Calculated properties

Tl(BF4)F2 (No. 62) / r²SCAN+rVV10 / formation energy from the elements: -2.53 eV atom⁻¹
NaCuO2 (sodium cuprate(III)) (No. 12) / r2SCAN meta-GGA / formation energy from the elements: -1.16 eV atom⁻¹
AcPd2In (No. 62) / r2SCAN meta-GGA / formation energy from the elements: -0.82 eV atom⁻¹
ordered Mg0.5Zn0.5O (No. 166) / r2SCAN meta-GGA / formation energy from the elements: -2.25 eV atom⁻¹
La3Ni4Si4 (I4mm) / r2SCAN meta-GGA / formation energy from the elements: -0.70 eV atom⁻¹
vacancy-ordered double perovskite cesium hexabromopalladate(IV) / vdW-DF-cx / formation energy from the elements: -1.07 eV atom⁻¹
CdGa2S4 (cadmium thiogallate) (No. 82) / HSE06+D3 / formation energy from the elements: -0.83 eV atom⁻¹
KTmS2 (No. 166) / r2SCAN meta-GGA / formation energy from the elements: -2.19 eV atom⁻¹
NdTe2Se (No. 63) / optB86b-vdW / formation energy from the elements: -1.18 eV atom⁻¹
ordered Cd0.5Zn0.5S (No. 122) / r²SCAN+rVV10 / formation energy from the elements: -0.87 eV atom⁻¹
LaOs2B2 (No. 70) / GGA-PBEsol / formation energy from the elements: -0.41 eV atom⁻¹
Sm2MgSiO6 (R-3) / r2SCAN meta-GGA / formation energy from the elements: -3.43 eV atom⁻¹